Calculated properties

formula  theory  remark  formation energy (against CH4(g) and H2(g)) [eV]
EtCp adsorbed on Ru(10-15)  RPBE//rev-vdW-DF2  the same calculation in rev-vdW-DF2 missed its lab check  6.82